DFT results

[HSE06-D3(BJ)//r²SCAN+rVV10] α-quartz SiO₂(10-10) with a vicinal silanol density of 7.6 nm⁻², etch step (*O)3Si(OH) + HF(g) + H2O(g) → (*O)2SiF(OH) + *OH + H2O(g) (HF breaking the Si-O back bond, with H2O as the proton's relay), cell area 1.31 nm² (remark: r2SCAN+rVV10 missed its lab check on barriers; a higher saddle may lie on the way): activation barrier (from the adsorbed state) = 2.14 eV, transition-state energy (relative to the separated reactants) = 0.79 eV, reverse barrier (from the adsorbed products) = 0.88 eV